First-principles data

AlB2-type YB2, (0001) biaxial strain, ε = -1.2% by DFT-r2SCAN -> e-ph resistivity at room temperature (I ∥ ab) 13.08 micro-ohm cm, ρph(300 K) along c 15.11 micro-ohm cm, total EPC strength λ 0.415, average distance an electron travels between collisions at room temperature 10.03 nm; vs observed: unstrained YB2 (P6/mmm): resistivity = 39 μΩ cm (single crystal, in the basal plane, 293 K), resistivity = 39 μΩ cm (298 K)
alpha-Ta2C, uniaxial strain ∥ [0001]: +2% by DFT-PBEsol -> e-ph resistivity at room temperature (I ∥ ab) 16.55 micro-ohm cm, ρph(300 K) along c 14.06 micro-ohm cm, total EPC strength λ 0.180, average distance an electron travels between collisions at room temperature 17.29 nm; vs observed: unstrained Ta2C (P-3m1): resistivity = 49 μΩ cm (293 K)
tetragonal C2 Ta1 Ti1 in P4/mmm, lattice fixed to that of ZrTaC2 by DFT-PBEsol -> e-ph resistivity at room temperature (I ∥ ab) 26.82 micro-ohm cm, ρph(300 K) along c 23.94 micro-ohm cm, total EPC strength λ 0.670, average distance an electron travels between collisions at room temperature 4.017 nm
Ti2AlC MAX phase in P6_3/mmc, (0001) biaxial strain, ε = +1.5% by DFT-PBEsol -> e-ph resistivity at room temperature (I ∥ ab) 8.907 micro-ohm cm, ρph(300 K) along c 35.24 micro-ohm cm, total EPC strength λ 0.156, average distance an electron travels between collisions at room temperature 15.28 nm; vs observed: unstrained Ti2AlC (P63/mmc): resistivity = 23 μΩ cm (300 K), resistivity = 39 μΩ cm (300 K)